crystal & functional & remark & transition-state energy relative to the gas-phase reactant [eV] \\
\hline
the reaction SiH3I* → SiH2I* + H* on Mo(111) & optB88-vdW//rev-vdW-DF2 & the same calculation in rev-vdW-DF2 missed its lab check; it probably has a faster way to split; only an estimate, as no saddle converged; a reactant or product has no intact minimum & -2.16 \\